Computed values

Ba$_{6}$Au$_{2}$As in Pnnm by r²SCAN → arsenic electric field gradient (V$_{zz}$) 0.35 ×10²¹ V/m², η$_{Q}$(As) 0.64, modulus of the arsenic nuclear quadrupole coupling e²Qq/h 2.65 MHz, highest ν$_{NQR}$(As) 1.41 MHz
elpasolite Rb$_{2}$NaScF$_{6}$ by r²SCAN → rubidium electric field gradient (V$_{zz}$) 0.00 ×10²¹ V/m², sodium electric field gradient (V$_{zz}$) 0.00 ×10²¹ V/m², scandium electric field gradient (V$_{zz}$) 0.00 ×10²¹ V/m², fluorine electric field gradient (V$_{zz}$) 2.07 ×10²¹ V/m², η$_{Q}$(F) 0.00
Cu2Au3Zn in Cmmm by r²SCAN → zinc electric field gradient (V$_{zz}$) 0.53 ×10²¹ V/m², η$_{Q}$(Zn) 0.92, modulus of the zinc nuclear quadrupole coupling e²Qq/h 1.57 MHz, highest ν$_{NQR}$(Zn) 0.419 MHz
LiBi$_{4}$Nb$_{3}$O$_{14}$ in C2/c by r²SCAN → lithium electric field gradient (V$_{zz}$) -0.195 ×10²¹ V/m², η$_{Q}$(Li) 0.07, modulus of the lithium nuclear quadrupole coupling e²Qq/h 0.189 MHz, highest ν$_{NQR}$(Li) 0.094 MHz
Cr(Se2O5)(SeO4) in Cc by r²SCAN → chromium electric field gradient (V$_{zz}$) 6.90 ×10²¹ V/m², η$_{Q}$(Cr) 0.99, modulus of the chromium nuclear quadrupole coupling e²Qq/h 25.0 MHz, highest ν$_{NQR}$(Cr) 14.4 MHz
Y$_{3}$MgIr$_{2}$ in P4/mmm by r²SCAN → magnesium electric field gradient (V$_{zz}$) 0.85 ×10²¹ V/m², η$_{Q}$(Mg) 0.00, modulus of the magnesium nuclear quadrupole coupling e²Qq/h 4.07 MHz, highest ν$_{NQR}$(Mg) 1.22 MHz
Ca$_{2}$IrPt$_{3}$Ge$_{4}$ in P$\bar{4}$m2 by r²SCAN → calcium electric field gradient (V$_{zz}$) 1.03 ×10²¹ V/m², η$_{Q}$(Ca) 0.25, modulus of the calcium nuclear quadrupole coupling e²Qq/h 1.02 MHz, highest ν$_{NQR}$(Ca) 0.216 MHz
Y$_{6}$AtO$_{12}$ in R$\bar{3}$ by r²SCAN → yttrium electric field gradient (V$_{zz}$) -10.9 ×10²¹ V/m², η$_{Q}$(Y) 0.31, astatine electric field gradient (V$_{zz}$) -3.33 ×10²¹ V/m², η$_{Q}$(At) 0.00
NaNpO$_{2}$(CO$_{3}$) in Pmn2$_{1}$ by r2SCAN+U → sodium electric field gradient (V$_{zz}$) -0.81 ×10²¹ V/m², η$_{Q}$(Na) 0.38, modulus of the sodium nuclear quadrupole coupling e²Qq/h 2.05 MHz, highest ν$_{NQR}$(Na) 1.05 MHz, carbon electric field gradient (V$_{zz}$) 2.81 ×10²¹ V/m², η$_{Q}$(C) 0.09
Rb$_{3}$K$_{4}$LiI$_{8}$ in R$\bar{3}$m by r2SCAN+rVV10 → rubidium electric field gradient (V$_{zz}$) 1.11 ×10²¹ V/m², η$_{Q}$(Rb) 0.77, modulus of the rubidium nuclear quadrupole coupling e²Qq/h 3.57 MHz, highest ν$_{NQR}$(Rb) 1.96 MHz, lithium electric field gradient (V$_{zz}$) -0.007 ×10²¹ V/m², η$_{Q}$(Li) 0.03
Pd$_{5}$HgP in P4/mmm by r²SCAN → phosphorus electric field gradient (V$_{zz}$) -0.01 ×10²¹ V/m²
BaSr$_{2}$InO in P4/mmm by r2SCAN+rVV10 → barium electric field gradient (V$_{zz}$) -8.93 ×10²¹ V/m², η$_{Q}$(Ba) 0.38, modulus of the barium nuclear quadrupole coupling e²Qq/h 51.0 MHz, highest ν$_{NQR}$(Ba) 26.1 MHz, strontium electric field gradient (V$_{zz}$) -9.44 ×10²¹ V/m², η$_{Q}$(Sr) 0.05
Ti$_{6}$In$_{2}$S in P$\bar{6}$2m by r²SCAN → indium electric field gradient (V$_{zz}$) 18.4 ×10²¹ V/m², η$_{Q}$(In) 0.00, modulus of the indium nuclear quadrupole coupling e²Qq/h 344 MHz, highest ν$_{NQR}$(In) 57.3 MHz, sulfur electric field gradient (V$_{zz}$) -3.53 ×10²¹ V/m², η$_{Q}$(S) 0.00
C$_{26}$H$_{30}$N$_{8}$O$_{6}$S$_{2}$ in P$\bar{1}$ by r2SCAN+rVV10 → sulfur electric field gradient (V$_{zz}$) -1.54 ×10²¹ V/m², η$_{Q}$(S) 0.39, modulus of the sulfur nuclear quadrupole coupling e²Qq/h 2.59 MHz, highest ν$_{NQR}$(S) 1.33 MHz
LiCr$_{2}$AsO$_{6}$ in R3 by r2SCAN+U → lithium electric field gradient (V$_{zz}$) 0.103 ×10²¹ V/m², η$_{Q}$(Li) 0.00, modulus of the lithium nuclear quadrupole coupling e²Qq/h 0.099 MHz, highest ν$_{NQR}$(Li) 0.050 MHz, arsenic electric field gradient (V$_{zz}$) 1.16 ×10²¹ V/m², η$_{Q}$(As) 0.00
Sc$_{2}$CoAl$_{4}$Ge$_{2}$ in I4/mmm by r²SCAN → scandium electric field gradient (V$_{zz}$) -0.43 ×10²¹ V/m², η$_{Q}$(Sc) 0.00, modulus of the scandium nuclear quadrupole coupling e²Qq/h 2.26 MHz, highest ν$_{NQR}$(Sc) 0.484 MHz, cobalt electric field gradient (V$_{zz}$) 3.22 ×10²¹ V/m², η$_{Q}$(Co) 0.00
Zr$_{2}$OS$_{3}$ in C2/m by r²SCAN → oxygen electric field gradient (V$_{zz}$) 1.84 ×10²¹ V/m², η$_{Q}$(O) 0.59, modulus of the oxygen nuclear quadrupole coupling e²Qq/h 1.14 MHz, highest ν$_{NQR}$(O) 0.322 MHz
Sc$_{3}$Ni$_{8}$Ga in R3m by r²SCAN → gallium electric field gradient (V$_{zz}$) -0.45 ×10²¹ V/m², η$_{Q}$(Ga) 0.00, modulus of the gallium nuclear quadrupole coupling e²Qq/h 1.85 MHz, highest ν$_{NQR}$(Ga) 0.923 MHz
CaHf(PO$_{4}$)$_{2}$ in C2/m by r²SCAN → calcium electric field gradient (V$_{zz}$) -4.10 ×10²¹ V/m², η$_{Q}$(Ca) 0.76, modulus of the calcium nuclear quadrupole coupling e²Qq/h 4.04 MHz, highest ν$_{NQR}$(Ca) 0.813 MHz, hafnium electric field gradient (V$_{zz}$) -20.9 ×10²¹ V/m², η$_{Q}$(Hf) 0.41
Sc$_{4}$Mg$_{3}$Rh in P4/mmm by r²SCAN → rhodium electric field gradient (V$_{zz}$) -2.43 ×10²¹ V/m², η$_{Q}$(Rh) 0.00
Sr$_{5}$Co$_{2}$F$_{16}$ in Ccce by r2SCAN+U → cobalt electric field gradient (V$_{zz}$) 22.2 ×10²¹ V/m², η$_{Q}$(Co) 0.21, modulus of the cobalt nuclear quadrupole coupling e²Qq/h 226 MHz, highest ν$_{NQR}$(Co) 48.1 MHz
HfZrNiCu in Amm2 by r²SCAN → hafnium electric field gradient (V$_{zz}$) 1.95 ×10²¹ V/m², η$_{Q}$(Hf) 0.37, modulus of the hafnium nuclear quadrupole coupling e²Qq/h 159 MHz, highest ν$_{NQR}$(Hf) 33.6 MHz, zirconium electric field gradient (V$_{zz}$) -2.72 ×10²¹ V/m², η$_{Q}$(Zr) 0.38
CuMg(SO4)2 in P21/c by r2SCAN+U → copper electric field gradient (V$_{zz}$) -16.5 ×10²¹ V/m², η$_{Q}$(Cu) 0.06, modulus of the copper nuclear quadrupole coupling e²Qq/h 87.8 MHz, highest ν$_{NQR}$(Cu) 43.9 MHz, magnesium electric field gradient (V$_{zz}$) -1.03 ×10²¹ V/m², η$_{Q}$(Mg) 0.80
Fe$_{5}$Co in P2/m by r²SCAN → cobalt electric field gradient (V$_{zz}$) 2.21 ×10²¹ V/m², η$_{Q}$(Co) 0.13, modulus of the cobalt nuclear quadrupole coupling e²Qq/h 22.5 MHz, highest ν$_{NQR}$(Co) 4.81 MHz
zinc thioaluminate in I$\bar{4}$ by r²SCAN → zinc electric field gradient (V$_{zz}$) 1.14 ×10²¹ V/m², η$_{Q}$(Zn) 0.00, modulus of the zinc nuclear quadrupole coupling e²Qq/h 3.36 MHz, highest ν$_{NQR}$(Zn) 1.01 MHz, sulfur electric field gradient (V$_{zz}$) -7.69 ×10²¹ V/m², η$_{Q}$(S) 0.16
Hf3Fe8Ge in R3m by r²SCAN → germanium electric field gradient (V$_{zz}$) -1.04 ×10²¹ V/m², η$_{Q}$(Ge) 0.00, modulus of the germanium nuclear quadrupole coupling e²Qq/h 4.95 MHz, highest ν$_{NQR}$(Ge) 0.824 MHz
MnSn$_{2}$(BO$_{3}$)$_{2}$ in C2/m by r2SCAN+U+rVV10 → boron electric field gradient (V$_{zz}$) 2.68 ×10²¹ V/m², η$_{Q}$(B) 0.05, modulus of the boron nuclear quadrupole coupling e²Qq/h 2.63 MHz, highest ν$_{NQR}$(B) 1.32 MHz
CH4LiO3P in P21/c by r2SCAN+rVV10 → lithium electric field gradient (V$_{zz}$) 0.103 ×10²¹ V/m², η$_{Q}$(Li) 0.29, modulus of the lithium nuclear quadrupole coupling e²Qq/h 0.100 MHz, highest ν$_{NQR}$(Li) 0.051 MHz, carbon electric field gradient (V$_{zz}$) -0.35 ×10²¹ V/m², η$_{Q}$(C) 0.10
orthorhombic Ag1 Ce1 Cs1 S3 in Cmcm by r2SCAN+rVV10 → cerium electric field gradient (V$_{zz}$) 7.76 ×10²¹ V/m², η$_{Q}$(Ce) 0.84
HgFeCl$_{2}$ in C2/m by r2SCAN+U+rVV10 → iron electric field gradient (V$_{zz}$) 20.8 ×10²¹ V/m², η$_{Q}$(Fe) 0.09, chlorine electric field gradient (V$_{zz}$) -1.74 ×10²¹ V/m², η$_{Q}$(Cl) 0.21, modulus of the chlorine nuclear quadrupole coupling e²Qq/h 3.44 MHz, highest ν$_{NQR}$(Cl) 1.74 MHz
orthorhombic Ba1 Mg1 Sr1 Te3 in Pnma by r2SCAN+rVV10 → barium electric field gradient (V$_{zz}$) -3.88 ×10²¹ V/m², η$_{Q}$(Ba) 0.20, modulus of the barium nuclear quadrupole coupling e²Qq/h 22.2 MHz, highest ν$_{NQR}$(Ba) 11.2 MHz, strontium electric field gradient (V$_{zz}$) 2.30 ×10²¹ V/m², η$_{Q}$(Sr) 0.75
CrTiMoO$_{6}$ in P4$_{2}$nm by r2SCAN+U → chromium electric field gradient (V$_{zz}$) 1.45 ×10²¹ V/m², η$_{Q}$(Cr) 0.88, modulus of the chromium nuclear quadrupole coupling e²Qq/h 5.25 MHz, highest ν$_{NQR}$(Cr) 2.94 MHz, titanium electric field gradient (V$_{zz}$) 2.44 ×10²¹ V/m², η$_{Q}$(Ti) 0.42